Q: What does PBEsol on HSE06 geometries give for platinum replacing tin (PtSn) in rutile SnO2 (charge +1, spin 1/2, about D2h symmetry, nucleus: O with 1 Pt at 2.00 Å and 2 Sn at 2.08 to 2.11 Å, 2.0 Å from the atom with the most spin, mean of 4 alike)?
A: The ¹⁷O Fermi contact term is -2.18 MHz, the ¹⁷O dipolar hyperfine coupling T (A∥ = a_iso + 2T) is -7.70 MHz, the ¹⁷O NQCC is 7.83 MHz and the Voronoi spin population of the atom is 0.048 electrons.

Task: estimate the DFT-HSE06 result for aluminum replacing titanium neighboring an interstitial hydrogen atom (Al_Ti–H_i) in anatase (TiO2) (charge +1, spin 1/2, about Cs symmetry, nucleus: O with 3 Ti at 1.92 to 1.99 Å, 2.73 Å from the atom with the most spin, mean of 2 alike) (remark: a lower, rearranged state exists).
Answer: smallest-magnitude principal value of the ¹⁷O hyperfine tensor -1.98 MHz, ¹⁷O principal hyperfine coupling constant (middle by magnitude) -2.13 MHz, ¹⁷O principal hyperfine coupling constant (largest in magnitude) -20.2 MHz and core spin-polarisation contribution to A_iso(¹⁷O) 5.01 MHz

Q: What does r²SCAN+rVV10 give for a neutral Be atom on Ga's site in clean (110) face of GaSb (1.58 nm² cell)?
A: The average beryllium–host bond length in the first atomic layer of the surface is 2.43 angstrom, the avg. Be-host bond length (Be in atomic layer 2) is 2.49 angstrom, the average beryllium–host bond length (beryllium in the third atomic layer) is 2.47 angstrom, the mean Be-host bond length, fourth atomic layer is 2.47 angstrom and the average Be–host bond length for Be in the sixth atomic layer is 2.47 angstrom.

Task: estimate the TASK on r²SCAN geometries result for AlAs (F-43m) with Se on 3.12% of the As sites (6.8×10²⁰ cm⁻³) (periodic array of neutral dopants, at the undoped r2SCAN lattice, no spin-orbit coupling) (remark: not checked against measurements).
Answer: ε_F − ε_c 0.340 eV

Task: estimate the harmonic transition-state theory on RPBE//rev-vdW-DF2 result for the elementary step *SiHCl3 → *SiHCl2 + *Cl on the Ni/Si-terminated (010) facet of NiSi in the cell setting with b < a < c (remark: the reactant is unbound in this method, so this means little).
Answer: log10 k_f(200 °C) in s⁻¹ 10.0, log10 k_f(300 °C) in s⁻¹ 10.5 and log10 k_f(400 °C) in s⁻¹ 10.9

Task: estimate the r²SCAN+rVV10 result for one H2O molecule in CaMgSi2O6 glass (at one cell's bottleneck, in a ring of 3 Mg, 2 Si and 5 O atoms, centred 1.52 Å from the nearest atom of the undisturbed glass, closest contact H to O 1.54 Å) (remark: not checked against measurements; a learned potential made the glass; bonds of the glass change; for the intact gas, which may also react with the glass; one of the path's saddles is unconfirmed, so the barrier may be too low; a lower path may be missing).
Answer: permeation barrier (highest point on the lowest-barrier path through the glass, relative to the free gas) 0.29 eV, diffusion barrier (highest point on the lowest-barrier path through the glass, relative to the lowest-energy site) 1.71 eV and ZPE correction to the permeation barrier 0.13 eV

Q: What does DD-RSH-CAM give for Ni on Zn's site in MgZnSe2 [P-4m2] (an ordered alloy) (remark: this method missed its lab check)?
A: The only stable charge state q is 0.00 e.

Q: What does DFT-r2SCAN give for manganese at the coincidence-lattice interface of molybdenum (110) with the nitrogen-terminated (111) face of TiN (one solute atom per 0.98 nm², matched at 14:13 surface cells, rotated by 0.8°, TiN strained by 0.2% and -2.7%) (remark: not checked against measurements; an idealized interface, with no sites tried inside the TiN; the fracture surfaces are metastable)?
A: The free-surface segregation energy of a solute from a substitutional site in bulk Mo to the Mo fracture surface (negative if bound) is -0.96 eV.